HSE06-D3(BJ)//r2SCAN+rVV10 predicts that the reaction ZrCl2* + 2 F* → Zr vacancy + ZrF2Cl2(g) at a top Zr atom (originally bonded to 6 F; already out on the surface, 6.4 Å from its lattice site) on F-covered monoclinic ZrO₂(1̄11), 18.0 F atoms/nm² (rebuilt surface geometry, in-plane cell area 1.33 nm²) (remark: not checked against measurements; the surface has many rebuilt forms, and lower ones may exist; the surface is metastable, as it has a lower form) has a desorption energy of the etch product of 2.44 eV.
ωB97M-V/C-PCM//B3LYP-D4 predicts that the aqueous cleavage of the Si-C bond of SiF3-CH=CH2 (a cluster model of a low-k film, as made or after a plasma) by F⁻ (3 further explicit waters, etchant at 1 mol/L, associative path) (remark: this method missed its lab check; the change with temperature is unreliable) has a log10 of the Eyring rate per bond in s⁻¹ (80 °C, 1 mol/L of etchant) of -3.8.
LAK on r2SCAN geometries gives an O atom (bonded to 1 In and 2 Ga at 1.82 to 2.12 Å) in amorphous oxide with a metal composition of In:Ga:Zn = 1:3:6 (pristine, quenched model 6) (remark: such values missed their lab check; a learned potential made the glass) a quadrupole coupling C_Q of ¹⁷O of 4.60 MHz.
G0W0@ωB97X-D3(BJ)//ωB97X-D3(BJ) gives gaseous OsH2 (name: osmium dihydride) (remark: not checked against measurements) a binding energy of occupied level 7 (counted from the highest, with levels of like energy grouped) of 12.2 eV and a binding energy of occupied level 8 (counted from the highest, with levels of like energy grouped) of 12.4 eV.
HSE06-D3(BJ) on r2SCAN+rVV10 geometries gives one He atom on free-standing monolayer 1H-MoS2 with a vacancy of one Mo and all its six S neighbours (permeation TS) a net spin moment of 6 μB and a calculated gap between the filled and empty levels at Γ (in a periodic sheet of 74 atoms) of 0.91 eV.
DFT (r2SCAN) predicts that cleavage on the (110) plane of SrO (space group Fm-3m) (remark: this method missed its lab check; leaves out plastic flow and lattice trapping) has a Griffith mode-I fracture toughness (lowest over the crack front's directions) of 0.55 MPa m^0.5 and a Griffith mode-I fracture toughness (highest over the crack front's directions) of 0.56 MPa m^0.5.
r2SCAN+rVV10 gives the etch step I2(g) → I (on a further Si) + I (on a further Si), with the surface's Si-Si parted, and Si-H formed (the first reaction of I2 near the Si-Si back bond of (*Si)3SiI) on Si(111), with one H on each top Si atom (1.15 nm² cell) (remark: its k-points omit Γ, so the gap may be too wide) a highest occupied level of the slab (before the step, relative to vacuum) of -5.22 eV and a lowest unoccupied level of the slab (before the step, relative to vacuum) of -3.80 eV.
DFT (r2SCAN) predicts that Mg_Si at the C core of the 30° Shockley partial dislocation in cubic silicon carbide (space group F4̄3m) (Burgers vector 1/6⟨112⟩, line along ⟨110⟩, glide plane (111), core structure: glide set, with its core atoms paired along the line, one defect per 12.3 Å of line) (remark: not checked against measurements) has a transition level above the bulk valence band (0/-1, at the core) of 0.68 eV, a transition level above the bulk valence band (-1/-2, at the core) of 1.49 eV, a transition level above the bulk valence band (+1/0, in the bulk) of 0.21 eV, a transition level above the bulk valence band (0/-1, in the bulk) of 0.53 eV and a transition level above the bulk valence band (-1/-2, in the bulk) of 1.00 eV.
DFT (r2SCAN) predicts that the (S_{As} + As_{Ga}) complex in cubic gallium(III) arsenide (charge +1, C3v symmetry, local vibrational mode: the only one, 2-fold degenerate) has a harmonic wavenumber of 319 cm-1, a harmonic wavenumber (64-site cell, one k-point) of 314 cm-1 and a harmonic wavenumber (³⁴S in place of ³²S at the defect's S) of 312 cm-1.
DFT (r2SCAN) predicts that the (Ta_{Hf} + Sn_{Hf}) complex in monoclinic hafnia (space group P2₁/c) (spin magnetic moments of 0 and 1 μB in charge states -1 and -2, respectively, metastable in charge state -1) (remark: the host also self-traps holes; such energies were too low in their lab check) has a vertical emission energy if radiative (hole capture at charge -2) of 3.45 eV.
r2SCAN+rVV10 gives an unsupported 6-cation-layer slab model of the rutile (P42/mnm) TiO₂ (110) surface (2×1 cell with bare faces: 1 Ge substituted for Ti, 38 Å² cell, dopants in the central layers) (remark: not checked against measurements) a mean change on doping in the bond vectors of cation layer 1 (counted from the surface, mean of both faces) of 0.01 Å, a mean change on doping in the bond vectors of cation layer 2 (counted from the surface, mean of both faces) of 0.01 Å and a mean change on doping in the bond vectors of cation layer 3 (counted from the surface, mean of both faces) of 0.03 Å.
rev-vdW-DF2 with HSE06 band edges predicts that the Bi_{In} defect in cubic Al₃InP₄ (space group P4̄3m) (ordered alloy, chemical potentials referenced to the elemental phases) (remark: not checked against measurements) has a formation energy with Fermi level in mid gap of 2.04 eV and a most stable charge with Fermi level in mid gap of 0.00 e.
hybrid DFT (HSE06) gives the (Oᵢ + Zr_{Ga}) complex in monoclinic gallium(III) oxide (charge 0, spin 1/2, on the Ga site with 6 O at a mean 2.00 Å, about C1 symmetry, nucleus: Zr with 7 O at 2.05 to 2.24 Å, part of the defect, 2.08 Å from the atom with the most spin) (remark: this charge is never the stable one; the isotropic part is numerically unsure by about 3 MHz; the isotropic part lacks core polarization) a principal ⁹¹Zr hyperfine value (smallest in size) of 14.6 MHz, a principal ⁹¹Zr hyperfine value (middle in size) of 16.3 MHz and a principal ⁹¹Zr hyperfine value (largest in size) of 17.2 MHz.
r2SCAN+rVV10 gives the band of the C-H stretch of CH3 bonded to Si and W (mixed with the antisymmetric C-H stretch of CH3 bonded to N; the higher in wavenumber of 2 such; 2 modes per cell) at the reacting site after the step SiMe3(NMe2) → SiMe3* + NMe2* on clean W(110) surface (1.1 nm² surface cell) (remark: not checked against measurements; the product may have lower forms) an infrared intensity (per cell, field normal to the surface) of 8.1 km/mol.
r2SCAN with semicore states gives an O atom (bonded to 2 Ga and 1 Zn at 1.84 to 1.99 Å) (the lower in coupling of 2 such) in a-Ga-Zn-O (cation ratio Ga:Zn = 2:1) (pristine, quenched model 4) (remark: such values missed their lab check; a learned potential made the glass) a quadrupole coupling C_Q of ¹⁷O of 4.19 MHz.
DFT (r2SCAN) predicts that bismuth impurity atoms dissolved in cubic trinickel silicide (space group Pm3̄m) (chemical potentials bounded by the elemental phases or spontaneous vacancy formation, competing compounds not considered) (remark: this method missed its lab check; this route is in doubt) has an equilibrium activation energy of diffusion by Ni vacancies, from its most stable site (Ni-rich) of 4.79 eV and an equilibrium activation energy of diffusion by Ni vacancies, from its most stable site (Si-rich) of 1.89 eV.